Calculated properties

We ran B3LYP-D4/C-PCM on the second transition state in the aqueous cleavage of the Ge-O bond of Ge(GeH3)2(OH)-OGeH3 (a cluster model of germanium's native oxide) by HCl (3 further explicit waters, etchant at 1 mol/L, its parts already together, associative path; at this point: Ge-O breaks) and found that its Ge-O distance (bond to the leaving group) is 2.442 Å and its magnitude of the imaginary frequency is 96 cm-1.

We ran B3LYP-D4/C-PCM on the third transition state in the aqueous cleavage of the Ge-O bond of GeF3-OSi(OH)3 (a cluster model of a silicate of Ge) by HF2⁻ (3 further explicit waters, etchant at 1 mol/L, associative path; at this point: 3 H transfers) and found that its Ge-O distance (bond to the leaving group) is 1.974 Å and its magnitude of the imaginary frequency is 328 cm-1.

We ran B3LYP-D4/C-PCM on the second intermediate in the aqueous cleavage of the Ge-O bond of Ge(OH)F2-OSiH3 (a cluster model of SiGe's oxide) by H2O2 (keeping its O-O bond) (3 further explicit waters, etchant at 1 mol/L, associative path; at this point: adduct) and found that its Ge-O distance (bond to the leaving group) is 1.779 Å.

We ran B3LYP-D4/C-PCM on the fourth transition state in the aqueous cleavage of the Ge-O bond of Ge(OH)3-OGe(OH)3 (a cluster model of GeO2) by water (4 further explicit waters, in pure water, associative path; at this point: Ge-O breaks) and found that its Ge-O distance (bond to the leaving group) is 2.589 Å and its magnitude of the imaginary frequency is 40 cm-1.